r2SCAN+SOC predicts that MoO2IBr (space group Cc, #9) has a valence spin splitting of 4 meV, a valence spin splitting coefficient α of 0.18 eV Å and a conduction spin splitting of 42 meV.